First-principles data

Calculations on SrCu$_{2}$Al$_{2}$ (105) in I4/mmm, no. 139 with r²SCAN yield a surface energy of 1.12 J m-2.
Calculations on the (100) surface of ThTcCoSi2 in Cccm with r²SCAN yield a surface energy of 1.67 J m-2.
Calculations on Sc$_{7}$MoBr$_{12}$ in R-3, no. 148 with r2SCAN+rVV10 (remark: the magnetic order is undecided) yield a site magnetic moment (max.) of 0.33 μB, a volume magnetization μ$_{0M}$ of 0.00 T and a lowest energy among non-FM spin configurations, referenced to FM of -2 meV per magnetic atom.
With r²SCAN, we obtain for Li$_{2}$Mg$_{3}$SnP$_{4}$ in P-42m, no. 111 a cell volume per atom of 21.0 Å3/atom.
With r2SCAN+rVV10, we obtain for Sc6Sn7Cl32 in P-3 a ρ$_{calc}$ of 2.95 g/cm3, an energy relative to competing phases of 37 meV per atom and an energy of cohesion of 3.90 eV per atom.
Calculations on LiBaAl$_{3}$N$_{4}$ in I4$_{1}$/a, no. 88 with r²SCAN yield a bulk modulus K of 135 GPa.
Calculations on Ru$_{2}$B (01-12) in P-3m1, no. 164 with r²SCAN yield a work function Φ of 4.79 eV.
Calculations on SrLaCuO$_{4}$ in I4mm, no. 107 with r²SCAN yield a magnetic moment of 0.00 μB/atom.
Calculations on Na3Dy4Cu24PtO32 in Cm with r2SCAN+U (remark: 4f moments left out) yield a magnetic moment of 0.02 μB/atom.
Calculations on NaSc4As2Te3 in P6_3/mmc, #194 with r²SCAN yield a bulk modulus K of 57 GPa.
Calculations on CsWS$_{3}$ in Immm, no. 71 with G₀W₀@r2SCAN (with r2SCAN's spin-orbit coupling added) yield a computed minimum direct band gap (G0W0+SOC) of 3.11 eV and a computed minimum direct gap minus fundamental gap from G0W0 with spin-orbit coupling of 0.05 eV.
Calculations on Tl$_{2}$Ba$_{5}$F$_{12}$ in R-3m, no. 166 with r2SCAN+rVV10 yield a ρ$_{calc}$ of 5.61 g/cm3, an energy relative to competing phases of 17 meV per atom and an energy of cohesion of 5.11 eV per atom.